Calculated properties

1. InAlNSb (R3m), C substituting for N, 1 in 7: MACE-MPA-0 (machine-learned potential) substitutional energy 1.8 eV
2. AuCu3Sn4 (P2/m), Al_Sn (next to 2 Au and 4 Cu), 1 in 16: DFT-PBE electronic DOS in a window of about ±0.4 eV centered on the Fermi energy 0.357 states/eV per atom
3. SnSi3CGe3 (Cm): SevenNet-0 (machine-learned potential) Debye temperature ΘD from the average sound velocity 294.1 K
4. orthorhombic La2Ti2O7 (Cmc21), neutral Va_O (site 1 of 7), 44-atom cell, from the pure elements: DFT-PBE (remark: doubtful: it includes the strain energy of another functional's geometry) defect formation enthalpy ΔHf 5.3 eV
5. Ti3CoPd2Ge3 (Amm2), (110) surface, 3.5 Å film: DFT-r2SCAN work function 4.2 eV
6. W2Se3Te (C2/m), 2D form, 2 layers: HSE06@PBE calculated bandgap 1.7 eV
7. MgHgSe2(11-20) (P3m1), 4.3 Å film: HSE06@PBE ionization potential 6.5 eV
8. W, (001) film, about 8 Å thick, with Mo for the outermost W: PBE+rVV10L electronic DOS in a window of about ±0.2 eV centered on the Fermi energy 0.813 states/eV per atom